Calculated properties

[PBE] trigonal Cs3SnPb2Br9 (space group No. 164): mean electron mass = 0.20 m_e
[PBE+D3(BJ)] triclinic MnReS4 (space group No. 2) (remark: doubtful): mean electron mass = 3.04 m_e
[PBEsol] Mg3Al2Si3N8 (space group Pm): mean electron mass = 0.37 m_e
[PBE+D3(BJ)] monoclinic WMo2S6 (space group No. 8), ultrathin sheet, 2 layers: mean electron mass = 0.44 m_e
[GLLB-SC] monoclinic AuAsP2Se7 (space group No. 5): mean electron mass = 0.44 m_e
[revPBE] monoclinic InGaSc2O6 (space group No. 8): mean electron mass = 0.39 m_e
[PBE] rhombohedral Pb4SnSeTe4 (space group No. 160) (remark: doubtful): mean electron mass = 0.13 m_e
[PBE] rhombohedral Ga4AlSb5 (space group No. 160): mean electron mass = 0.02 m_e
[LDA] rhombohedral NaLiTaVO6 (space group No. 146): mean electron mass = 2.20 m_e
[PBEsol] tetragonal Al2AsPO8 (space group No. 82): mean electron mass = 0.71 m_e
[GLLB-SC] monoclinic Mo4S3Te2Se3 (space group No. 6): mean electron mass = 0.58 m_e
[PBE] cubic sodium hydride (space group No. 225): mean electron mass = 0.48 m_e
[MS2] germanane (germanium monohydride) (space group No. 164): mean electron mass = 0.09 m_e
[PBE] rhombohedral SiGe5N8 (space group No. 166): mean electron mass = 0.32 m_e
[PBEsol] orthorhombic Al6As2PSb3 (space group No. 25): mean electron mass = 0.29 m_e
[PBEsol] monoclinic InGa4Al3As8 (space group No. 6): mean electron mass = 0.05 m_e